Au$_2$Al$_2$Se$_3$Te (C2); r2SCAN; effective mass of electrons: 0.18 m_e
B$_4$P$_2$AsSb (P$\bar{4}$m2); r2SCAN; effective mass of electrons: 0.30 m_e
AgCuGa2SeSTe2 (P1); BEEF-vdW (remark: doubtful: the gap is so narrow that the bands may be inverted); effective mass of electrons: 0.04 m_e
Rb2InBr5 (P4/mmm); SOGGA11; effective mass of electrons: 0.49 m_e
RbCsMgBr4 (I4mm); r2SCAN; effective mass of electrons: 0.37 m_e
In$_2$AlPAs$_2$ (P3m1); PBEsol; effective mass of electrons: 0.04 m_e
MgMn$_2$Se$_2$Te (Imm2); r2SCAN (remark: not the ground state); effective mass of electrons: 1.72 m_e
RhScBr$_6$ (C2); rVV10 (remark: doubtful); effective mass of electrons: 2.01 m_e
InAl$_3$TeSe$_3$ (Cm); HSE06+D3(BJ) (remark: doubtful); effective mass of electrons: 0.35 m_e
K2SbO3F (I4mm); AM05; effective mass of electrons: 0.46 m_e
PbCaF$_4$ (I4$_1$/amd); PBEsol; effective mass of electrons: 0.90 m_e
Mg$_2$Al$_2$S$_3$Te$_2$ (P$\bar{3}$m1); r2SCAN; effective mass of electrons: 0.34 m_e
MgGePAs (I212121); LDA; effective mass of electrons: 0.12 m_e
YCuSnSeS$_2$ (Cc); PBEsol; effective mass of electrons: 0.69 m_e
Ag$_2$HfBr$_6$ (P$\bar{3}$1m); rVV10 (remark: doubtful); effective mass of electrons: 0.60 m_e
CdZnGa4O8 (R3m); LDA; effective mass of electrons: 0.21 m_e
Na$_2$HgSnSe$_4$ (I$\bar{4}$); r2SCAN; effective mass of electrons: 0.24 m_e
CsKGe2F6 (Pm); MGGAC (remark: doubtful); effective mass of electrons: 2.59 m_e
Ba$_4$H$_4$At$_3$Br (I4mm); PBEsol; effective mass of electrons: 0.49 m_e
BaGaTaO$_5$ (C2/c); PBEsol; effective mass of electrons: 0.63 m_e
Na5InO4 (P2/m); r2SCAN; effective mass of electrons: 0.30 m_e
CrBr2Cl (P1); GAM (remark: doubtful); effective mass of electrons: 3.17 m_e
MoTeSe (Cm); LDA (remark: doubtful); effective mass of electrons: 0.57 m_e
Cs$_2$TeBr$_4$I$_2$ (I4/mmm); LDA; effective mass of electrons: 0.27 m_e